Simulation summary

interstitial H atom near the interface of a HfO$_2$ layer on Si(001), 0.8 Å into the amorphous HfO2 from interface 2, the lower (001) face of Si against HfO2, bonded to 1 O at charge +1, bonded to 2 Hf at charge -1 by HSE06 (remark: one site in one model; its rebonding leaves an atom further out short of a bond; this method missed its lab check) → 29Si isotropic hyperfine interaction at the main spin-bearing atom, charge state 0 -240.6 MHz